First-principles data

According to r²SCAN+rVV10, against HSE06's band edges, silver incorporated on the cadmium sublattice in CdMg₂S₂Se (Cmc2₁) has an acceptor energy level EA measured from the top of the valence band of 1.53 eV and a deepest defect energy level (above the VBM or below the CBM, whichever is closer) of 1.53 eV.
At the r²SCAN+rVV10 level, GeLu₂Te (I4₁/amd) shows an atomic volume of 25.5 Å³ per atom.
At the DFT (r2SCAN) level, NiSi₃Y (Cmmm) shows a mean formation energy of a set of vacancies of 2.08 eV.
According to hybrid DFT (HSE06), TlSeS2 (P1) has a calculated energy band gap of 1.46 eV.